According to PET-MAD-S 1.6+D3(BJ) (machine-learned potential), monoclinic Ba2SrCaO4 (P2/m, no. 10) has a V/N of 18 Å³ per atom.
At the HSE06 level, tetragonal ZrIr2Ni (P4/mmm, no. 123) shows a lowest optical phonon frequency at Γ (imaginary shown as negative) of 140.0 cm-1.
At the HSE06 level, hexagonal V4N2PAs (P-6m2, no. 187) shows a formation enthalpy of -0.9 eV atom⁻¹.
At the r2SCAN level, Cs2Na2STe (P4mm) shows a computed minimum vertical band gap of 2.721 eV.
At the r2SCAN-L level, orthorhombic In4SiGeS2Te4 (Amm2, no. 38) shows a computed band-gap energy of 0.0 eV.
At the TPSS level, cubic Hf3ZrN (Pm-3m, no. 221) shows a V/N of 18 Å³ per atom.
At the PBEsol level, GaAlB2N4 (Amm2) (-0.75% biaxial strain in the (001) plane) shows a V/N of 8 Å³ per atom.
According to MN15, K4H2ClBr (P2/m) (at 6 GPa) has a computed band-gap energy of 6.4 eV.
According to DD-r2SCANH, BaSnTeO6 (P-6c2) (on the lattice of BaGeTeO6) has a computed band-gap energy of 6.9 eV.
According to GFN1-xTB (tight binding), cubic TiIr7 (Fm-3m, no. 225) (+2% biaxial strain in the (001) plane, other dimensions held) (remark: without LO-TO splitting) has a highest optical phonon frequency at Γ of 154 cm-1.
At the r2SCAN level, tetragonal Ga2Al4P3Bi3 (P-4m2, no. 115) (on the lattice of Ga2Al4P3Sb3) shows a mean nearest-neighbour distance of 2.464 Å and an average nearest-neighbor distance at the 4-coordinate Bi site of 2.639 Å.
At the PBEsol level, Y3AgAl3Ge2 (P-62m) shows a second-order elastic constant C33 of 163.9 GPa, a second-order elastic constant C44 of 75.20 GPa, a Poisson's ratio (Hill) of 0.256, a speed of sound (longitudinal, polycrystalline) of 5.302 km s⁻¹, a polycrystalline transverse sound velocity of 3.035 km s⁻¹ and an elastic Debye temperature θ_D of 370.7 K.